Compound & Space group & System & Theory & Result \\
\hline
GdGe₁₆PTe₃₀ & #1 & - & r2SCAN+rVV10 & heat of formation -0.06 eV/atom \\
ordered In₀.₅Ga₀.₅N & #115 & (100) surface & DFT (r2SCAN) & ionization energy 4.93 eV \\